DFT results

When Ga4 In4 S1 Se7 (space group P3m1) (P = 2 GPa) is calculated with HSE06@PBE, the calculated direct gap Eg,dir is 1.170 eV.